With GGA-PBEsol, we obtain for FeLiS2 (No. 12) (+3% biaxial strain in the (001) plane, other dimensions held) (remark: doubtful) a density of states N(E) averaged over approximately EF ± 0.4 eV of 0.730 states/eV per atom and an E_strain of 17.82 meV atom⁻¹. With GGA-PBE, we obtain for Mn2AuAl (P4/mmm) a density of states N(E) averaged over approximately EF ± 0.4 eV of 0.649 states/eV per atom and a maximum local spin moment of 3.377 μ_B. With SCAN, we obtain for TiNb3O8 (Immm) a density of states N(E) averaged over approximately EF ± 0.4 eV of 0.348 states/eV per atom. Calculations on Al2Mo (No. 141) (+2% biaxial strain in the (001) plane, other dimensions held) with GGA-PBEsol yield a density of states N(E) averaged over approximately EF ± 0.4 eV of 0.822 states/eV per atom. With LDA, we obtain for NbZr2HfO8 (No. 82) (-1% uniaxial strain along [001]) (remark: doubtful) a density of states N(E) averaged over approximately EF ± 0.4 eV of 0.329 states/eV per atom. Calculations on delta′-niobium mononitride (No. 194) with GGA-PBEsol yield a density of states N(E) averaged over approximately EF ± 0.4 eV of 0.318 states/eV per atom. With GGA-PBEsol, we obtain for Ni3CoSi8 (No. 47) (+1.5% biaxial strain in the (001) plane) a density of states N(E) averaged over approximately EF ± 0.4 eV of 0.213 states/eV per atom, an E_strain of 5.723 meV atom⁻¹ and a mean in-plane stress σ∥ (positive = tensile) of 4.664 GPa. Calculations on CoPt3Ni4Si8 (Pm) with GGA-PBEsol yield a density of states N(E) averaged over approximately EF ± 0.4 eV of 0.277 states/eV per atom. With GGA-PBE, we obtain for HfMo2N3 (Cm) a density of states N(E) averaged over approximately EF ± 0.4 eV of 0.303 states/eV per atom and a total energy minus that of the C2/m configuration in which 33% of pairs are unlike of -31.67 meV atom⁻¹. With GGA-PBE, we obtain for TiRuIr2O8 (Pmmm) (+2% biaxial strain in the (001) plane) a density of states N(E) averaged over approximately EF ± 0.4 eV of 0.539 states/eV per atom, an E_strain of 15.68 meV atom⁻¹ and a mean in-plane stress σ∥ (positive = tensile) of 11.24 GPa. Calculations on InPd5 (No. 25) with GGA-PBEsol (remark: doubtful) yield a density of states N(E) averaged over approximately EF ± 0.4 eV of 1.061 states/eV per atom. Calculations on Hf6CN5 (No. 164) (-0.5% uniaxial strain along [1-100]) with r2SCAN+rVV10 yield a density of states N(E) averaged over approximately EF ± 0.4 eV of 0.263 states/eV per atom.